Computed values

CaNi2AlSi (space group I-4m2, tetragonal) was studied in AM05 (remark: doubtful: it includes the strain energy of another functional's geometry), where its formation energy equals -0.4 eV atom⁻¹.

BaSrMg5Cd5 (space group Pmmm, orthorhombic) was studied in BEEF-vdW (remark: doubtful: it includes the strain energy of another functional's geometry), where its formation energy equals -0.2 eV atom⁻¹.

Within PET-OMat-S (machine-learned potential), Ag3BiSe4 (space group I-42m) is found to have a formation energy of -0.1 eV atom⁻¹.

Within MACE-MPA-0+D3(BJ) (machine-learned potential), YAgSeTe (space group R-3m, rhombohedral) is found to have a formation energy of -1.1 eV atom⁻¹.

Within GGA-PBEsol, KLi2Ag3O6 (space group C2/m, monoclinic) is found to have a formation energy of -0.7 eV atom⁻¹.

Within PET-OMAD-S (machine-learned potential), 4H-SiC (space group P63mc) (started as P63mc (form 2)) is found to have a formation energy of -0.3 eV atom⁻¹. Experiment gives SiC (P63mc) a formation enthalpy of -66.6 kJ/mol (4H).

RbLi3In4H4 (space group Pm, monoclinic) was studied in GGA-PBEsol, where its formation energy equals -0.1 eV atom⁻¹.

Within LDA, Sb3S4 (space group R-3m, rhombohedral) is found to have a formation energy of -0.2 eV atom⁻¹.